Crystal  System  Functional  Result
4H-carborundum  O at the C position next to B at the C position, 4H structure, charge state -1, defect point group C1  r2SCAN  average O–Si bond length over 2 bonds to the defect O 1.660 Å; average B–Si bond length over 4 bonds to the defect B 1.953 Å; total spin magnetic moment 0 Bohr magnetons
β-trisilicon tetranitride  O at the N position next to Mg at the Si position, charge state -1, Cs symmetry  r2SCAN  average O–Si bond length over 2 bonds to the defect O 1.686 Å; total spin magnetic moment 0 Bohr magnetons
diamond cubic elemental silicon  substitutional O, charge state +1, C_2v symmetry  PBEsol at r2SCAN's lattice  average O–Si bond length (2 bonds of the defect O, 64-site supercell, single k-point) 1.725 Å